DFT results

| compound | symmetry | case | method | remark | formation enthalpy [eV/atom] | measured |
|---|---|---|---|---|---|---|
| rutile HfO2 | P42/mnm | - | r2SCAN | doubtful: it includes the strain energy of another functional's geometry | -3.89 | HfO2 (monoclinic, P21/c): formation enthalpy -1144.7 kJ/mol (298 K) |
| monoclinic SiO<sub>2</sub> | C2, monoclinic | - | PBEsol | - | -2.85 | SiO2 (phase not stated): formation enthalpy -910.9 kJ/mol (298 K) |
| hexagonal Pt<sub>6</sub>GeSi<sub>2</sub> | P-6, hexagonal | - | revPBE | doubtful: it includes the strain energy of another functional's geometry | -0.51 | - |
| tetragonal Pb<sub>2</sub>SbNbO<sub>6</sub> | P4/mmm, tetragonal | - | PBE | doubtful: it includes the strain energy of another functional's geometry | -1.59 | - |
| monoclinic HfPtS<sub>2</sub>Se<sub>2</sub> | C2/m, monoclinic | - | PBE+D3(BJ) | - | -0.90 | - |
| tetragonal Fe<sub>2</sub>Co<sub>3</sub>Ni<sub>3</sub> | P4mm, tetragonal | - | SevenNet-l3i5 (machine-learned potential) | - | -0.05 | - |
| YAlO3 | I4/mcm | - | PBE | - | -3.29 | YAlO3 (perovskite, Pnma): formation enthalpy -1813.4 kJ/mol (298 K) |
| cubic ordered Mg<sub>0.5</sub>Zn<sub>0.5</sub>In<sub>2</sub>O<sub>4</sub> | F-43m, cubic | - | SevenNet-0+D3(BJ) (machine-learned potential) | - | -1.79 | - |
| tetragonal TaPtAl<sub>2</sub> | I4/mmm, tetragonal | - | PBE | - | -0.31 | - |
| monoclinic Ta<sub>6</sub>MnCoC<sub>8</sub> | C2/m, monoclinic | - | PBEsol | - | -0.26 | - |
| hexagonal MoFeB | P-62m, hexagonal | - | MS2 | doubtful: it includes the strain energy of another functional's geometry | -0.36 | - |
| Si5C3Ge2 | P3m1 | - | WC | - | 0.12 | - |
| trigonal Ge<sub>2</sub>BiGaTe<sub>5</sub> | P3m1, trigonal | - | PET-MAD-S 1.6 (machine-learned potential) | doubtful: it includes the strain energy of another functional's geometry | -0.15 | - |
| LiY3Pd2Cd2 | R-3m | - | PBE | - | -0.30 | - |
| orthorhombic In<sub>2</sub>GaAsSb<sub>2</sub> | Pmn2<sub>1</sub>, orthorhombic | - | LDA | - | -0.15 | - |
| PbSi2CGe2 | P3m1 | - | PBE | doubtful: it includes the strain energy of another functional's geometry | 0.27 | - |
| HfNbW2O8 | C2/m | - | LDA | doubtful: it includes the strain energy of another functional's geometry | -2.69 | - |
| tetragonal Rb<sub>2</sub>Hf<sub>2</sub>O<sub>5</sub> | P4/mmm, tetragonal | - | revTPSS | doubtful: it includes the strain energy of another functional's geometry | -2.74 | - |
| tetragonal LaH<sub>2</sub> | P4<sub>2</sub>/mnm, tetragonal | - | PET-OMat-S (machine-learned potential) | - | -0.41 | LaH2 (Fm-3m): formation enthalpy -49.7 kcal/mol, or -0.718 eV/atom (dissociation pressure) |
| cubic Cu<sub>2</sub>S | Fm-3m, cubic | - | PBE | - | -0.05 | Cu2S (phase not stated): formation enthalpy -79.5 kJ/mol |
| In4PAsSb2 | Aem2 | - | LDA | - | -0.13 | - |
| cubic perovskite AgMgF<sub>3</sub> | Pm-3m, cubic | - | PBEsol | - | -2.43 | - |
| rhombohedral Ru<sub>2</sub>CoNiSi<sub>8</sub> | R3m, rhombohedral | - | PBE | - | -0.35 | - |
| hexagonal TaNbVN<sub>3</sub> | P-6m2, hexagonal | ordered, space group P-6m2, 14% unlike pairs | PET-MAD-S 1.6 (machine-learned potential) | - | -1.33 | - |
| tetragonal ordered W<sub>0.75</sub>Mo<sub>0.25</sub>S<sub>3</sub> | P4/mmm, tetragonal | - | PBEsol | - | -0.02 | - |
| MnRu11C4 | Amm2 | - | PBE | - | 0.28 | - |
| InGaS2 | P-6m2 | - | PET-OMAD-S+D3(BJ) (machine-learned potential) | - | -0.64 | - |
| orthorhombic ordered Hf<sub>0.25</sub>Zr<sub>0.75</sub>N | Cmmm, orthorhombic | - | MS2 | doubtful: it includes the strain energy of another functional's geometry | -1.87 | - |
| orthorhombic TiMoN | Cmmm, orthorhombic | - | PBEsol | doubtful: it includes the strain energy of another functional's geometry | -0.97 | - |
| orthorhombic Ag<sub>5</sub>CuSn<sub>2</sub> | Pmm2, orthorhombic | - | r2SCAN+D3(BJ) | doubtful: it includes the strain energy of another functional's geometry | 0.05 | - |
| Ta5Nb | Pmm2 | - | PBE | doubtful: it includes the strain energy of another functional's geometry | 0.23 | - |
| rhombohedral YScGa<sub>2</sub>N<sub>4</sub> | R-3m, rhombohedral | - | PET-MAD-S 1.6 (machine-learned potential) | - | -1.07 | - |